Within optB88-vdW//rev-vdW-DF2, the reaction Mo(Cp)* + O* → Mo* + cyclo[CH(O)CHCHCHCH]* on Mo(110) (remark: the same calculation in rev-vdW-DF2 missed its lab check; the saddle has no imaginary mode on a rigid slab; the saddle is only one stage's, and another may be higher; a lower path, on which other bonds change too, may exist; the barrier may be far too high, as the path may not begin at the reactant's lowest pose; DFT didn't follow the whole path) is found to have an E_a relative to separately adsorbed reactants of 2.23 eV.
Within RPBE//rev-vdW-DF2, the reaction Ru(cymene)* + O* → Ru* + cyclo[C(CH(CH3)2)CHCHC(CH3)(O)CHCH]* on Ru(10-15) (cymene: p-cymene) (remark: only an estimate, as no saddle converged) is found to have an E_a relative to separately adsorbed reactants of 3.23 eV.